Simulation summary

According to rev-vdW-DF2, a pseudomorphic Mo overlayer on Al(110) (remark: the same calculation in r2SCAN+rVV10 missed its lab check on wetting) has a film growth energy per atom for ML 1 with unstrained bulk metal as the reference (negative sign = wetting) of 1.34 eV, an energy per atom to add ML 2, referenced to strain-free bulk metal of 0.18 eV, an energy per atom to add ML 3, referenced to strain-free bulk metal of 0.12 eV, a difference in surface energy between the 1 ML-covered and clean substrate, film atoms referenced to the bulk metal of 1.85 J/m², a first-layer binding energy per atom with respect to isolated gas-phase atoms (positive if bound) of 5.42 eV and a first-monolayer subsurface energy relative to the surface overlayer, per atom (negative if burial is favoured) of -1.48 eV.
According to RPBE, an iridium film strained to the in-plane lattice constant of bare TaC(100) (remark: the same calculation in r2SCAN+rVV10 missed its lab check on wetting) has a film growth energy per atom for ML 1 with unstrained bulk metal as the reference (negative sign = wetting) of 0.90 eV, an energy per atom to add ML 2, referenced to strain-free bulk metal of 0.71 eV, an energy per atom to add ML 3, referenced to strain-free bulk metal of 0.22 eV, a difference in surface energy between the 1 ML-covered and clean substrate, film atoms referenced to the bulk metal of 1.46 J/m² and a first-layer binding energy per atom with respect to isolated gas-phase atoms (positive if bound) of 5.63 eV.
At the rev-vdW-DF2 level, pseudomorphic Ni on Re(0001) (remark: the same calculation in r2SCAN+rVV10 missed its lab check on wetting) shows a film growth energy per atom for ML 1 with unstrained bulk metal as the reference (negative sign = wetting) of -0.16 eV, an energy per atom to add ML 2, referenced to strain-free bulk metal of 0.29 eV, an energy per atom to add ML 3, referenced to strain-free bulk metal of 0.26 eV, a difference in surface energy between the 1 ML-covered and clean substrate, film atoms referenced to the bulk metal of -0.39 J/m² and a first-monolayer subsurface energy relative to the surface overlayer, per atom (negative if burial is favoured) of 0.66 eV.
According to RPBE, a silver film strained to the in-plane lattice constant of bare TiC(100) (remark: the same calculation in r2SCAN+rVV10 missed its lab check on wetting) has a film growth energy per atom for ML 1 with unstrained bulk metal as the reference (negative sign = wetting) of 0.40 eV, an energy per atom to add ML 2, referenced to strain-free bulk metal of -0.35 eV, an energy per atom to add ML 3, referenced to strain-free bulk metal of 0.03 eV, a difference in surface energy between the 1 ML-covered and clean substrate, film atoms referenced to the bulk metal of 0.69 J/m² and a first-layer binding energy per atom with respect to isolated gas-phase atoms (positive if bound) of 1.62 eV.
At the r²SCAN+rVV10 level, pseudomorphic Pd/ML-MoS2, where ML denotes a single layer of MoS2 (remark: this method missed its lab check on wetting; this method wrongly makes the bulk metal magnetic) shows a film growth energy per atom for ML 1 with unstrained bulk metal as the reference (negative sign = wetting) of 1.29 eV, an energy per atom to add ML 2, referenced to strain-free bulk metal of 0.46 eV, an energy per atom to add ML 3, referenced to strain-free bulk metal of 0.22 eV and a difference in surface energy between the 1 ML-covered and clean substrate, film atoms referenced to the bulk metal of 2.37 J/m².
At the r²SCAN+rVV10 level, pseudomorphic Ru/θ-TaN(0001) with a clean, Ta-terminated substrate (remark: this method missed its lab check on wetting; the slab's magnetism may be an artefact) shows a film growth energy per atom for ML 1 with unstrained bulk metal as the reference (negative sign = wetting) of -0.38 eV, an energy per atom to add ML 2, referenced to strain-free bulk metal of 0.70 eV, an energy per atom to add ML 3, referenced to strain-free bulk metal of 0.32 eV, a difference in surface energy between the 1 ML-covered and clean substrate, film atoms referenced to the bulk metal of -0.82 J/m² and a first-layer binding energy per atom with respect to isolated gas-phase atoms (positive if bound) of 7.05 eV.
At the r²SCAN+rVV10 level, a pseudomorphic Mo overlayer on Au(110) (remark: this method missed its lab check on wetting) shows a film growth energy per atom for ML 1 with unstrained bulk metal as the reference (negative sign = wetting) of 2.17 eV, an energy per atom to add ML 2, referenced to strain-free bulk metal of 0.02 eV, an energy per atom to add ML 3, referenced to strain-free bulk metal of -0.10 eV, a difference in surface energy between the 1 ML-covered and clean substrate, film atoms referenced to the bulk metal of 2.92 J/m², a first-layer binding energy per atom with respect to isolated gas-phase atoms (positive if bound) of 3.82 eV and a first-monolayer subsurface energy relative to the surface overlayer, per atom (negative if burial is favoured) of -0.86 eV.
At the r²SCAN+rVV10 level, pseudomorphic Ta on monolayer MoS2 (remark: this method missed its lab check on wetting) shows a film growth energy per atom for ML 1 with unstrained bulk metal as the reference (negative sign = wetting) of 1.94 eV, an energy per atom to add ML 2, referenced to strain-free bulk metal of 0.01 eV, an energy per atom to add ML 3, referenced to strain-free bulk metal of 0.16 eV, a difference in surface energy between the 1 ML-covered and clean substrate, film atoms referenced to the bulk metal of 3.56 J/m² and a first-layer binding energy per atom with respect to isolated gas-phase atoms (positive if bound) of 6.37 eV.
At the RPBE level, a pseudomorphic Re overlayer on Ag(100) (remark: the same calculation in r2SCAN+rVV10 missed its lab check on wetting) shows a film growth energy per atom for ML 1 with unstrained bulk metal as the reference (negative sign = wetting) of 3.20 eV, an energy per atom to add ML 2, referenced to strain-free bulk metal of -1.23 eV, an energy per atom to add ML 3, referenced to strain-free bulk metal of 1.06 eV, a difference in surface energy between the 1 ML-covered and clean substrate, film atoms referenced to the bulk metal of 5.79 J/m², a first-layer binding energy per atom with respect to isolated gas-phase atoms (positive if bound) of 3.84 eV and a first-monolayer subsurface energy relative to the surface overlayer, per atom (negative if burial is favoured) of -0.95 eV.
At the rev-vdW-DF2 level, a rhodium film strained to the in-plane lattice constant of bare MgO(100) (remark: the same calculation in r2SCAN+rVV10 missed its lab check on wetting) shows a film growth energy per atom for ML 1 with unstrained bulk metal as the reference (negative sign = wetting) of 2.44 eV, an energy per atom to add ML 2, referenced to strain-free bulk metal of -0.08 eV, an energy per atom to add ML 3, referenced to strain-free bulk metal of 0.23 eV, a difference in surface energy between the 1 ML-covered and clean substrate, film atoms referenced to the bulk metal of 4.45 J/m² and a first-layer binding energy per atom with respect to isolated gas-phase atoms (positive if bound) of 3.67 eV.
According to RPBE, a tantalum film strained to the in-plane lattice constant of bare TaC(100) (remark: the same calculation in r2SCAN+rVV10 missed its lab check on wetting) has a film growth energy per atom for ML 1 with unstrained bulk metal as the reference (negative sign = wetting) of 0.79 eV, an energy per atom to add ML 2, referenced to strain-free bulk metal of 0.06 eV, an energy per atom to add ML 3, referenced to strain-free bulk metal of -0.16 eV, a difference in surface energy between the 1 ML-covered and clean substrate, film atoms referenced to the bulk metal of 1.27 J/m² and a first-layer binding energy per atom with respect to isolated gas-phase atoms (positive if bound) of 6.69 eV.
According to r²SCAN+rVV10, a pseudomorphic Nb overlayer on Ag(110) (remark: this method missed its lab check on wetting) has a film growth energy per atom for ML 1 with unstrained bulk metal as the reference (negative sign = wetting) of 2.05 eV, an energy per atom to add ML 2, referenced to strain-free bulk metal of -0.23 eV, an energy per atom to add ML 3, referenced to strain-free bulk metal of 0.05 eV, a difference in surface energy between the 1 ML-covered and clean substrate, film atoms referenced to the bulk metal of 2.79 J/m², a first-layer binding energy per atom with respect to isolated gas-phase atoms (positive if bound) of 4.71 eV and a first-monolayer subsurface energy relative to the surface overlayer, per atom (negative if burial is favoured) of -0.73 eV.
According to RPBE, a pseudomorphic V overlayer on Pd(110) (remark: the same calculation in r2SCAN+rVV10 missed its lab check on wetting; the program warned about an electronic state; the slab's magnetism may be an artefact) has a film growth energy per atom for ML 1 with unstrained bulk metal as the reference (negative sign = wetting) of 0.01 eV, a difference in surface energy between the 1 ML-covered and clean substrate, film atoms referenced to the bulk metal of 0.01 J/m² and a first-layer binding energy per atom with respect to isolated gas-phase atoms (positive if bound) of 4.83 eV.
According to rev-vdW-DF2, a pseudomorphic Pt overlayer on Pd(100) (remark: the same calculation in r2SCAN+rVV10 missed its lab check on wetting) has a film growth energy per atom for ML 1 with unstrained bulk metal as the reference (negative sign = wetting) of 0.11 eV, an energy per atom to add ML 2, referenced to strain-free bulk metal of 0.01 eV, an energy per atom to add ML 3, referenced to strain-free bulk metal of -0.01 eV, a difference in surface energy between the 1 ML-covered and clean substrate, film atoms referenced to the bulk metal of 0.22 J/m² and a first-monolayer subsurface energy relative to the surface overlayer, per atom (negative if burial is favoured) of -0.16 eV.
At the DFT (PBEsol) level, a pseudomorphic Re overlayer on Ir(111) (remark: the same calculation in r2SCAN+rVV10 missed its lab check on wetting) shows a film growth energy per atom for ML 1 with unstrained bulk metal as the reference (negative sign = wetting) of 0.11 eV, an energy per atom to add ML 2, referenced to strain-free bulk metal of -0.18 eV, an energy per atom to add ML 3, referenced to strain-free bulk metal of -0.04 eV, a difference in surface energy between the 1 ML-covered and clean substrate, film atoms referenced to the bulk metal of 0.27 J/m², a first-layer binding energy per atom with respect to isolated gas-phase atoms (positive if bound) of 8.68 eV and a first-monolayer subsurface energy relative to the surface overlayer, per atom (negative if burial is favoured) of -0.75 eV.
At the r²SCAN+rVV10 level, pseudomorphic Ni on TiN(111) with a full monolayer of O on the next N sites (remark: this method missed its lab check on wetting; an idealized termination) shows a film growth energy per atom for ML 1 with unstrained bulk metal as the reference (negative sign = wetting) of 1.69 eV, an energy per atom to add ML 2, referenced to strain-free bulk metal of 0.44 eV, an energy per atom to add ML 3, referenced to strain-free bulk metal of 0.57 eV, a difference in surface energy between the 1 ML-covered and clean substrate, film atoms referenced to the bulk metal of 3.50 J/m² and a first-layer binding energy per atom with respect to isolated gas-phase atoms (positive if bound) of 3.16 eV.
According to RPBE, a pseudomorphic Zn overlayer on Fe(100) (remark: the same calculation in r2SCAN+rVV10 missed its lab check on wetting) has a film growth energy per atom for ML 1 with unstrained bulk metal as the reference (negative sign = wetting) of -0.63 eV, an energy per atom to add ML 2, referenced to strain-free bulk metal of 0.04 eV, an energy per atom to add ML 3, referenced to strain-free bulk metal of 0.05 eV, a difference in surface energy between the 1 ML-covered and clean substrate, film atoms referenced to the bulk metal of -1.24 J/m², a first-layer binding energy per atom with respect to isolated gas-phase atoms (positive if bound) of 1.37 eV and a first-monolayer subsurface energy relative to the surface overlayer, per atom (negative if burial is favoured) of 0.98 eV.
At the rev-vdW-DF2 level, a pseudomorphic Rh overlayer on Mo(110) (remark: the same calculation in r2SCAN+rVV10 missed its lab check on wetting) shows a film growth energy per atom for ML 1 with unstrained bulk metal as the reference (negative sign = wetting) of -0.59 eV, an energy per atom to add ML 2, referenced to strain-free bulk metal of 0.48 eV, an energy per atom to add ML 3, referenced to strain-free bulk metal of 0.17 eV, a difference in surface energy between the 1 ML-covered and clean substrate, film atoms referenced to the bulk metal of -1.35 J/m², a first-layer binding energy per atom with respect to isolated gas-phase atoms (positive if bound) of 6.70 eV and a first-monolayer subsurface energy relative to the surface overlayer, per atom (negative if burial is favoured) of 0.62 eV.
According to rev-vdW-DF2, a pseudomorphic Mg overlayer on W(100) (remark: the same calculation in r2SCAN+rVV10 missed its lab check on wetting) has a film growth energy per atom for ML 1 with unstrained bulk metal as the reference (negative sign = wetting) of -1.33 eV, an energy per atom to add ML 2, referenced to strain-free bulk metal of 0.00 eV, an energy per atom to add ML 3, referenced to strain-free bulk metal of 0.04 eV, a difference in surface energy between the 1 ML-covered and clean substrate, film atoms referenced to the bulk metal of -2.12 J/m², a first-layer binding energy per atom with respect to isolated gas-phase atoms (positive if bound) of 2.70 eV and a first-monolayer subsurface energy relative to the surface overlayer, per atom (negative if burial is favoured) of 3.47 eV.
According to r²SCAN+rVV10, pseudomorphic Mo on Nb(110) (remark: this method missed its lab check on wetting) has a film growth energy per atom for ML 1 with unstrained bulk metal as the reference (negative sign = wetting) of 0.32 eV, an energy per atom to add ML 2, referenced to strain-free bulk metal of 0.05 eV, an energy per atom to add ML 3, referenced to strain-free bulk metal of 0.10 eV, a difference in surface energy between the 1 ML-covered and clean substrate, film atoms referenced to the bulk metal of 0.67 J/m², a first-layer binding energy per atom with respect to isolated gas-phase atoms (positive if bound) of 5.66 eV and a first-monolayer subsurface energy relative to the surface overlayer, per atom (negative if burial is favoured) of -0.38 eV.
At the RPBE level, a pseudomorphic Hf overlayer on Nb(100) (remark: the same calculation in r2SCAN+rVV10 missed its lab check on wetting) shows a film growth energy per atom for ML 1 with unstrained bulk metal as the reference (negative sign = wetting) of -0.49 eV, an energy per atom to add ML 2, referenced to strain-free bulk metal of 0.24 eV, an energy per atom to add ML 3, referenced to strain-free bulk metal of 0.07 eV, a difference in surface energy between the 1 ML-covered and clean substrate, film atoms referenced to the bulk metal of -0.70 J/m², a first-layer binding energy per atom with respect to isolated gas-phase atoms (positive if bound) of 6.38 eV and a first-monolayer subsurface energy relative to the surface overlayer, per atom (negative if burial is favoured) of 0.85 eV.
At the DFT (PBEsol) level, pseudomorphic Cu/θ-TaN(0001) with a clean, Ta-terminated substrate (remark: the same calculation in r2SCAN+rVV10 missed its lab check on wetting) shows a film growth energy per atom for ML 1 with unstrained bulk metal as the reference (negative sign = wetting) of -0.31 eV, an energy per atom to add ML 2, referenced to strain-free bulk metal of 0.14 eV, an energy per atom to add ML 3, referenced to strain-free bulk metal of 0.35 eV, a difference in surface energy between the 1 ML-covered and clean substrate, film atoms referenced to the bulk metal of -0.67 J/m² and a first-layer binding energy per atom with respect to isolated gas-phase atoms (positive if bound) of 4.39 eV.
At the rev-vdW-DF2 level, pseudomorphic Ru on Co(0001) (remark: the same calculation in r2SCAN+rVV10 missed its lab check on wetting) shows a film growth energy per atom for ML 1 with unstrained bulk metal as the reference (negative sign = wetting) of 0.63 eV, an energy per atom to add ML 2, referenced to strain-free bulk metal of 0.61 eV, an energy per atom to add ML 3, referenced to strain-free bulk metal of 0.62 eV, a difference in surface energy between the 1 ML-covered and clean substrate, film atoms referenced to the bulk metal of 1.89 J/m², a first-layer binding energy per atom with respect to isolated gas-phase atoms (positive if bound) of 6.53 eV and a first-monolayer subsurface energy relative to the surface overlayer, per atom (negative if burial is favoured) of 0.11 eV.
According to DFT (PBEsol), a pseudomorphic Os overlayer on Pt(110) (remark: the same calculation in r2SCAN+rVV10 missed its lab check on wetting) has a film growth energy per atom for ML 1 with unstrained bulk metal as the reference (negative sign = wetting) of 1.22 eV, an energy per atom to add ML 2, referenced to strain-free bulk metal of 0.08 eV, an energy per atom to add ML 3, referenced to strain-free bulk metal of 0.21 eV, a difference in surface energy between the 1 ML-covered and clean substrate, film atoms referenced to the bulk metal of 1.80 J/m², a first-layer binding energy per atom with respect to isolated gas-phase atoms (positive if bound) of 8.24 eV and a first-monolayer subsurface energy relative to the surface overlayer, per atom (negative if burial is favoured) of -0.72 eV.
At the rev-vdW-DF2 level, pseudomorphic Fe on Ir(111) (remark: the same calculation in r2SCAN+rVV10 missed its lab check on wetting) shows a film growth energy per atom for ML 1 with unstrained bulk metal as the reference (negative sign = wetting) of 0.11 eV, a difference in surface energy between the 1 ML-covered and clean substrate, film atoms referenced to the bulk metal of 0.26 J/m², a first-layer binding energy per atom with respect to isolated gas-phase atoms (positive if bound) of 4.93 eV and a first-monolayer subsurface energy relative to the surface overlayer, per atom (negative if burial is favoured) of -0.38 eV.
According to DFT (PBEsol), a pseudomorphic Ta overlayer on W(100) (remark: the same calculation in r2SCAN+rVV10 missed its lab check on wetting) has a film growth energy per atom for ML 1 with unstrained bulk metal as the reference (negative sign = wetting) of -0.70 eV, an energy per atom to add ML 2, referenced to strain-free bulk metal of -0.16 eV, an energy per atom to add ML 3, referenced to strain-free bulk metal of -0.16 eV, a difference in surface energy between the 1 ML-covered and clean substrate, film atoms referenced to the bulk metal of -1.13 J/m², a first-layer binding energy per atom with respect to isolated gas-phase atoms (positive if bound) of 9.63 eV and a first-monolayer subsurface energy relative to the surface overlayer, per atom (negative if burial is favoured) of 0.61 eV.
According to r²SCAN+rVV10, pseudomorphic Os on Pd(111) (remark: this method missed its lab check on wetting; the program warned about an electronic state; the slab's magnetism may be an artefact) has a film growth energy per atom for ML 1 with unstrained bulk metal as the reference (negative sign = wetting) of 1.18 eV, an energy per atom to add ML 2, referenced to strain-free bulk metal of -0.32 eV, an energy per atom to add ML 3, referenced to strain-free bulk metal of -0.01 eV, a difference in surface energy between the 1 ML-covered and clean substrate, film atoms referenced to the bulk metal of 2.87 J/m², a first-layer binding energy per atom with respect to isolated gas-phase atoms (positive if bound) of 7.39 eV and a first-monolayer subsurface energy relative to the surface overlayer, per atom (negative if burial is favoured) of -0.61 eV.
According to DFT (PBEsol), pseudomorphic V on Ru(0001) (remark: the same calculation in r2SCAN+rVV10 missed its lab check on wetting) has a film growth energy per atom for ML 1 with unstrained bulk metal as the reference (negative sign = wetting) of 0.09 eV, an energy per atom to add ML 2, referenced to strain-free bulk metal of -0.14 eV, an energy per atom to add ML 3, referenced to strain-free bulk metal of 0.09 eV and a difference in surface energy between the 1 ML-covered and clean substrate, film atoms referenced to the bulk metal of 0.22 J/m².
At the DFT (PBEsol) level, a pseudomorphic Ti overlayer on Fe(100) (remark: the same calculation in r2SCAN+rVV10 missed its lab check on wetting) shows a film growth energy per atom for ML 1 with unstrained bulk metal as the reference (negative sign = wetting) of -0.72 eV, an energy per atom to add ML 2, referenced to strain-free bulk metal of 0.03 eV, an energy per atom to add ML 3, referenced to strain-free bulk metal of 0.08 eV, a difference in surface energy between the 1 ML-covered and clean substrate, film atoms referenced to the bulk metal of -1.48 J/m², a first-layer binding energy per atom with respect to isolated gas-phase atoms (positive if bound) of 6.54 eV and a first-monolayer subsurface energy relative to the surface overlayer, per atom (negative if burial is favoured) of 0.30 eV.
According to r²SCAN+rVV10, Pt grown pseudomorphically on the clean (100) surface of cubic TaN (remark: this method missed its lab check on wetting; depends on the slab's thickness, as the crystal is unstable; includes a change of the substrate itself; a soft, vacancy-free slab, unlike the real crystal; the slab's layers can slide, which moves energies by 0.2 eV) has a film growth energy per atom for ML 1 with unstrained bulk metal as the reference (negative sign = wetting) of -0.01 eV, an energy per atom to add ML 2, referenced to strain-free bulk metal of 0.78 eV, a difference in surface energy between the 1 ML-covered and clean substrate, film atoms referenced to the bulk metal of -0.02 J/m² and a first-layer binding energy per atom with respect to isolated gas-phase atoms (positive if bound) of 6.12 eV.
At the r²SCAN+rVV10 level, pseudomorphic Rh on Ti(0001) (remark: this method missed its lab check on wetting; the slab's magnetism may be an artefact) shows a film growth energy per atom for ML 1 with unstrained bulk metal as the reference (negative sign = wetting) of -0.99 eV, an energy per atom to add ML 2, referenced to strain-free bulk metal of 0.85 eV, an energy per atom to add ML 3, referenced to strain-free bulk metal of 0.16 eV, a difference in surface energy between the 1 ML-covered and clean substrate, film atoms referenced to the bulk metal of -2.14 J/m², a first-layer binding energy per atom with respect to isolated gas-phase atoms (positive if bound) of 6.78 eV and a first-monolayer subsurface energy relative to the surface overlayer, per atom (negative if burial is favoured) of 0.08 eV.
According to r²SCAN+rVV10, a copper film strained to the in-plane lattice constant of bare ZrN(100) (remark: this method missed its lab check on wetting) has a film growth energy per atom for ML 1 with unstrained bulk metal as the reference (negative sign = wetting) of 1.15 eV, an energy per atom to add ML 2, referenced to strain-free bulk metal of -0.47 eV, an energy per atom to add ML 3, referenced to strain-free bulk metal of 0.36 eV, a difference in surface energy between the 1 ML-covered and clean substrate, film atoms referenced to the bulk metal of 1.77 J/m² and a first-layer binding energy per atom with respect to isolated gas-phase atoms (positive if bound) of 2.98 eV.